When Ga7BN8 (Cm) is calculated with HSE06, the computed band gap with SOC is 3.43 eV.

We ran HSE06 on K16PoS16Se7Si8 (Cm) and found that its computed band gap with SOC is 2.72 eV.

We ran HSE06 on Ba24HfSn7O40 (I-4m2) and found that its computed band gap with SOC is 3.02 eV, its D_calc is 6.16 g cm⁻³ and its decomposition energy (negative if stable) is 110 meV/atom.

When HfK16Na16O48Te15 (P3) is calculated with HSE06, the computed band gap with SOC is 4.06 eV.

We ran HSE06 on Mg32Nb15O72V (P3) and found that its computed band gap with SOC is 4.26 eV.

We ran HSE06 on O64SbSr24V15 (R3m) and found that its computed band gap with SOC is 5.24 eV.

We ran HSE06 on ScGa7N8 (Cm) and found that its computed band gap with SOC is 3.38 eV.

When Pb8Ti7GeO24 (Pm-3m) is calculated with HSE06, the computed band gap with SOC is 2.67 eV, the D_calc is 8.50 g cm⁻³ and the decomposition energy (negative if stable) is 62 meV/atom.